Simulation summary

1. platinum(II) sulfide (space group #84), +1.5% biaxial strain in (001), no Poisson relaxation: GFN1-xTB (tight binding) lowest Γ-point phonon frequency excluding acoustic modes (imaginary reported as negative) 55.79 cm-1
2. AgAl4 (space group #187): HSE06 hybrid DFT mean density of states in a window of roughly ±0.2 eV centred on EF 0.310 states/eV per atom